When DyMg2Rh3 (P-3m1) is calculated with phonons alone in r²SCAN, at 300 K, the electron mean free path λ at 300 K (r2SCAN) is 18.6 nm.
We ran phonons alone in r²SCAN, at 300 K on tantalum technetium silicide (TaTcSi) (P6̄2m) and found that its electron mean free path λ at 300 K (r2SCAN) is 1.9 nm.
When Ti8N7 (Fm-3m) is calculated with phonons alone in r²SCAN, at 300 K, the electron mean free path λ at 300 K (r2SCAN) is 2.2 nm.
When PrB₂C₂ (P4/mbm) is calculated with phonons alone in r²SCAN, at 300 K, the electron mean free path λ at 300 K (r2SCAN) is 10.7 nm.
When Hf₆MoZn₅ intermetallic (Cmmm) is calculated with phonons alone in r²SCAN, at 300 K, the electron mean free path λ at 300 K (r2SCAN) is 3.7 nm.
We ran phonons alone in r²SCAN, at 300 K on calcium copper silicide (CaCu₂Si₂) (I4/mmm) and found that its electron mean free path λ at 300 K (r2SCAN) is 14.8 nm.
We ran phonons alone in r²SCAN, at 300 K on lead tungsten oxide (PbW₂O₆) (Fm3̄m) and found that its electron mean free path λ at 300 K (r2SCAN) is 14.6 nm.
We ran phonons alone in r²SCAN, at 300 K on ScO (P63/mmc) and found that its electron mean free path λ at 300 K (r2SCAN) is 5.7 nm.